First-principles data

Zn4Hf3SnO12 in #2 by r2SCAN (remark: doubtful) -> directional harmonic mean hole mass ⟨1/m_h*⟩⁻¹ 1.029 m_e
ordered Zn0.5Cd0.5AlGaO4 in #12 by r2SCAN+D3(BJ) (remark: doubtful) -> directional harmonic mean hole mass ⟨1/m_h*⟩⁻¹ 1.494 m_e
KNaTeBr2Cl4 in #5 by r2SCAN+D3(BJ)-ATM (remark: doubtful) -> directional harmonic mean hole mass ⟨1/m_h*⟩⁻¹ 2.501 m_e
CsZn4P2As in #123 by MVS -> directional harmonic mean hole mass ⟨1/m_h*⟩⁻¹ 0.402 m_e
Sr2TlGa3P4 in #8 by HSE06 -> directional harmonic mean hole mass ⟨1/m_h*⟩⁻¹ 0.131 m_e, enthalpy of mixing ΔH_mix from the R-3m end members SrGa2P2 and SrTl2P2 12.14 meV atom⁻¹
Na2HgBrCl3 in #38 by PBEsol (remark: doubtful) -> directional harmonic mean hole mass ⟨1/m_h*⟩⁻¹ 1.339 m_e
ordered MnAs2.5P1.5 in #1 by r2SCAN (remark: doubtful: the gap is so narrow that the bands may be inverted) -> directional harmonic mean hole mass ⟨1/m_h*⟩⁻¹ 1.271 m_e
KLi2Bi in #59 by r2SCAN -> directional harmonic mean hole mass ⟨1/m_h*⟩⁻¹ 0.255 m_e, max. Γ phonon freq. (computed cell) 379.7 1/cm
LiSrP in #129 by PBEsol -> directional harmonic mean hole mass ⟨1/m_h*⟩⁻¹ 0.295 m_e, arithmetic mean of the Voigt and Reuss shear moduli 33.21 GPa, isotropic Young's modulus in the Voigt–Reuss–Hill (VRH) scheme 80.73 GPa, second-order elastic constant C11 101.6 GPa, second-order elastic constant C12 18.62 GPa
Li3SeO4F in #215 by PBEsol (remark: doubtful) -> directional harmonic mean hole mass ⟨1/m_h*⟩⁻¹ 2.679 m_e
SrLu2S4 in #227 by SOGGA (remark: doubtful) -> directional harmonic mean hole mass ⟨1/m_h*⟩⁻¹ 0.954 m_e
ZnBe4S2Se3 in Imm2 by r2SCAN+D4 (remark: doubtful) -> directional harmonic mean hole mass ⟨1/m_h*⟩⁻¹ 0.503 m_e